Computed values

At the DFT (PBEsol) level, Ca substituting for La in Mg3La [Fm-3m] (1 in 8) shows a length of lattice vector a of 7.426 Å, an average distance from the impurity site to the 8 nearest atoms of 3.176 Å and a relative change in mean atomic volume of -0.011 %.